First-principles data

cubic ZnW₂O₄ (space group Fd3̄m), -2.25% (111) biaxial strain, out-of-plane dimension fixed | PBEsol | min. optical phonon freq. at Γ (imag. as negative) -354.9 cm^-1